Formula, Space group, Method, Result
BaSnSi2O6, Cmcm, r2SCAN shifted to the HSE06 gap, n(0) 1.81; electronic dielectric constant 3.26; refractive index at a wavelength of 589 nm 1.84; Δn (long-wavelength limit) 0.036; Δn(589 nm) 0.041; Abbe number Vd 30
MnRuAl₁₂, Amm2, r²SCAN, g(EF) 0.23 per eV per atom
Sc₅ZrIn₃, P6₃/mcm, r²SCAN, EFG Vzz (Zr) -3.89 ×10²¹ V/m²; electric field gradient asymmetry η at the zirconium nucleus 0.00; magnitude of CQ(Zr) 16.6 MHz; highest pure quadrupole resonance frequency of zirconium 4.97 MHz; EFG Vzz (In) 3.71 ×10²¹ V/m²; electric field gradient asymmetry η at the indium nucleus 0.50
Cs₂Cd₃Br₈, C2/m, r2SCAN+rVV10 shifted to the HSE06 gap, n(0) 1.80; electronic dielectric constant 3.23; refractive index at a wavelength of 589 nm 1.84; Δn (long-wavelength limit) 0.005; Δn(589 nm) 0.006; Abbe number Vd 28
WMo₃Te₂Se₂S₄, P3m1, r2SCAN+rVV10, centroid of the occupied Te 5p PDOS (EF = 0) -3.60 eV; electron occupation of the 4p subshell per selenium atom 4.2; centroid of the occupied Se 4p PDOS (EF = 0) -3.92 eV; electron occupation of the 3p subshell per sulfur atom 4.3; centroid of the occupied S 3p PDOS (EF = 0) -4.71 eV
SnTe₃, Cmcm, r2SCAN+rVV10, wavelength of the reflectance dip 680 nm; reflectance at the dip 61 %
HfZrGe2O8, I-4m2, r²SCAN, energy spacing of the two uppermost valence bands 0.07 eV
ScMg3Cu4, P4/mmm, r²SCAN, rigidity modulus 43.5 GPa; E-modulus 110 GPa; Poisson's ratio 0.27; crystallographic density Dx 4.92 g/cm^3; bulk modulus (K) 80.0 GPa; elastic anisotropy index Aᵁ 1.1